Simulation summary

formula	space group	system	functional	remark	E_vac − EF [eV]
PdAg2	I4/mmm	(001) surface, 5.9 Å film	HSE06 hybrid DFT	-	4.1
ScFe4P2	P42/mnm	(001) surface, 8.8 Å film	HSE06 hybrid DFT	doubtful	4.1
AuIn2Yb	Cmcm, orthorhombic	(001) surface, 15.0 Å thick layer	HSE06 hybrid DFT	-	4.1
NbSbTi	I4mm, tetragonal	(100) surface, 8.8 Å thick layer	DFT-LDA	-	4.0
RhV2W	P4/mmm, tetragonal	(110) surface, 6.4 Å thick layer	r2SCAN+SOC	-	4.7
Al4Cr3	I4/mmm, tetragonal	(100) surface, 7.5 Å thick layer	DFT (PBEsol)	doubtful	4.0
FeNi3	P4/nmm, tetragonal	(100) surface, 4.9 Å thick layer	DFT (PBEsol)	-	4.5
Ag2Au7	P-31m, trigonal	(0001) surface, 14.2 Å thick layer	DFT-LDA	doubtful	5.2